When CaPd5 [P6/mmm] ((11-20) top surface, current along [0001], single crystal with fully diffuse surfaces) is calculated with r²SCAN + a Boltzmann size-effect model (remark: not checked against measurements; its bulk resistivity comes from a calculation that missed its lab check), the thin-film resistivity at 295 K and 5 nm thickness is 21.0 micro-ohm cm, the thin-film resistivity at 295 K and 10 nm thickness is 18.7 micro-ohm cm and the thin-film resistivity at 295 K and 20 nm thickness is 17.4 micro-ohm cm.

When tetragonal YC2 [I4/mmm] ((110) top surface, current in that plane and perpendicular to [1-11], single crystal with fully diffuse surfaces) is calculated with r²SCAN + a Boltzmann size-effect model (remark: not checked against measurements; its bulk resistivity comes from a calculation that missed its lab check), the thin-film resistivity at 295 K and 5 nm thickness is 21.1 micro-ohm cm, the thin-film resistivity at 295 K and 10 nm thickness is 17.7 micro-ohm cm and the thin-film resistivity at 295 K and 20 nm thickness is 16.0 micro-ohm cm.

We ran r²SCAN + a Boltzmann size-effect model on CsCl-type RuGa (single-crystalline, (111) top surface, in-plane current with I ⟂ [101̄], specularity parameter p = 0 at all surfaces) (remark: not checked against measurements; its bulk resistivity comes from a calculation that missed its lab check) and found that its thin-film resistivity at 295 K and 5 nm thickness is 16.6 micro-ohm cm, its thin-film resistivity at 295 K and 10 nm thickness is 13.4 micro-ohm cm and its thin-film resistivity at 295 K and 20 nm thickness is 11.7 micro-ohm cm.

We ran r²SCAN + a Boltzmann size-effect model on PdAl₂ [Fm3̄m] ((111) single crystal, transport along [101̄], fully diffuse surface scattering (p = 0)) (remark: not checked against measurements; its bulk resistivity comes from a calculation that missed its lab check) and found that its thin-film resistivity at 295 K and 5 nm thickness is 15.0 micro-ohm cm, its thin-film resistivity at 295 K and 10 nm thickness is 10.5 micro-ohm cm and its thin-film resistivity at 295 K and 20 nm thickness is 8.23 micro-ohm cm.